Q: What does PBE give for monoclinic Nb$_{6}$AsP$_{5}$ (Cm, no. 8) (uniaxial [001] strain of -1%)?
A: The lattice constant a is 11.99 Å, the lattice constant b is 3.383 Å, the lattice constant c is 9.975 Å, the density is 6.726 g/cm³, the mean distance to the nearest neighbour is 2.538 Å and the shortest distance from As to its first shell of neighbours is 2.605 Å.

Task: estimate the PBEsol result for zincblende CrP.
Answer: density of states within about 0.2 eV of the Fermi level 0.510 states/eV per atom, mean Fermi velocity 4.449 10⁵ m/s, spin polarisation near the Fermi level -17.48 %, largest spin moment on one atom 2.137 μB and energy relative to the Pnma structure 786.2 meV/atom

Q: What does PBE give for Ti2O3 (P-31c)?
A: The density is 4.357 g/cm³, the mean distance to the nearest neighbour is 2.028 Å, the lattice constant a is 5.097 Å, the lattice constant c is 9.739 Å and the shortest distance from Ti to another atom is 2.021 Å.
As measured, Ti2O3 (trigonal, R-3c) has a density of 4.6 g/cm³.

Q: What does PBEsol give for tetragonal SrCaTi$_{2}$O$_{6}$ (P4/mmm, no. 123)?
A: The volume is 11.6 Å³/atom.

Task: estimate the PBE+D3(BJ) result for tetragonal BiOCl (P4/nmm) (at 2 GPa).
Answer: static permittivity 33.8

Q: What does PBE+D4 give for Sr2CuO2Br2 (I4/mmm) (-2.4% biaxial strain in the (100) plane)?
A: The computed band gap is 0.00 eV.

Task: estimate the vdW-DF-cx result for VNbO4 (Cmmm).
Answer: net moment 0.30 μB/atom

Q: What does LDA give for orthorhombic Sn$_{5}$GeSi$_{4}$ (Imm2, no. 44) (remark: doubtful: the gap is so narrow that the bands may be inverted)?
A: The hole mass (harmonic mean over directions) is 0.064 m_e.